First-principles data

Compound & Space group & Theory & Stiffness matrix element C44 [GPa] & ν (Hill average) & Aggregate compressional wave velocity VP [km s⁻¹] & Isotropic aggregate VS [km s⁻¹] & Debye temperature from elastic constants [K] \\
\hline
tetragonal NbRu2 intermetallic & I4/mmm, tetragonal & PET-MAD-S 1.6 (machine-learned potential) & 40.70 & 0.405 & 5.237 & 2.092 & 285.5 \\